monoclinic TiSn2O6 (space group Cm) / HSE06 / theoretical smallest valence-to-conduction band separation at the same k-point: 3.90 eV
Ag3AsI6 (space group C2/m) / HSE06 / theoretical smallest valence-to-conduction band separation at the same k-point: 1.94 eV
cubic Ca2ScSbO6 (space group Fm-3m) / HSE06 / theoretical smallest valence-to-conduction band separation at the same k-point: 5.69 eV
cubic BeSc2S4 (space group Fd-3m) / HSE06 / theoretical smallest valence-to-conduction band separation at the same k-point: 1.43 eV
Na2Al2Sb2O7 (space group P-3m1) / HSE06 / theoretical smallest valence-to-conduction band separation at the same k-point: 4.63 eV
trigonal SnB2O3F2 (space group P31m) / HSE06 / theoretical smallest valence-to-conduction band separation at the same k-point: 6.01 eV
tetragonal RaCaPb2F8 (space group P4/mmm) / HSE06 / theoretical smallest valence-to-conduction band separation at the same k-point: 5.45 eV
orthorhombic KCu2TaS4 (space group Ama2) / HSE06 / theoretical smallest valence-to-conduction band separation at the same k-point: 3.04 eV
cubic TlLaSe2 (space group Fd-3m) / HSE06 / theoretical smallest valence-to-conduction band separation at the same k-point: 2.46 eV / theoretical SOC-corrected band gap: 1.94 eV
orthorhombic silicon monotelluride (space group Cmc21) / HSE06 / theoretical smallest valence-to-conduction band separation at the same k-point: 1.08 eV
monoclinic SnGeCl2F2 (space group P21) / HSE06 / theoretical smallest valence-to-conduction band separation at the same k-point: 4.53 eV
orthorhombic Sr3NbSb3O (space group Pnma) / HSE06 / theoretical smallest valence-to-conduction band separation at the same k-point: 1.29 eV
monoclinic Li2NbSbO6 (space group C2) / HSE06 / theoretical smallest valence-to-conduction band separation at the same k-point: 4.50 eV
NaSnP (space group P63mc) / HSE06 / theoretical smallest valence-to-conduction band separation at the same k-point: 1.74 eV
orthorhombic TiSnO4 (space group Cmmm) / HSE06 / theoretical smallest valence-to-conduction band separation at the same k-point: 3.47 eV / density: 5.72 g/cc / energy above the convex hull of competing phases: 33 meV/atom
LiBa2CuAs2 (space group P-6m2) / HSE06 / theoretical smallest valence-to-conduction band separation at the same k-point: 0.95 eV